DFT results

hexagonal Mn3Ge (P63/mmc, No. 194), +1.5% [0001] uniaxial strain; MS-PBEl; total magnetic moment per atom: 2.48 Bohr magnetons per atom [expt.: unstrained Mn3Ge (D0_22, I4/mmm): saturation moment per atom 0.23 μB (298 K, composition Mn3.4Ge)]
IrNiPd4 (Amm2, No. 38), biaxial ε∥ = -1.5%, (001) plane; DFT (PBEsol); total magnetic moment per atom: 0.33 Bohr magnetons per atom